## MnVF5 [C2/c]
r2SCAN meta-GGA results
magnetic moment: 1.0 μB per atom

## TiS₂ (titanium disulphide) [P3̄m1, #164], +1.5% isotropic strain within the (0001) plane
GFN1-xTB (tight binding) results
remark: doubtful: it relaxed to a cell whose proportions differ from the given one's by over 8%; without LO-TO splitting
highest zone-center phonon: 307 cm⁻¹

## tetragonal SiS2 [I-42d]
GW (G₀W₀@PBE) results
computed band gap: 4.1 eV

## Cs₂F₆InRb [Fm3̄m, #225], uniaxially strained by -3% along [111]
r2SCANh results
computed band gap: 7.3 eV

## MoSi2-type CuZr₂
PET-OMat-S (machine-learned potential) results
remark: without LO-TO splitting
highest zone-center phonon: 204 cm⁻¹

## AsOSbZn [P4/nmm, #129], external pressure of 12 GPa
DFT-LDA results
volume: 15 Å³ per atom

## GeIr₈Si₇ [Cm, #8], at the lattice parameters of Ni₈GeSi₇
DFT-LDA results
density of states within about 0.4 eV of the Fermi level: 0.325 states/eV per atom

## Pb₂ZrTiO₆ (lead zirconate titanate 50/50) [Fm3̄m, #225]
r2SCAN meta-GGA results
hole mass (harmonic mean over directions): 0.476 m_e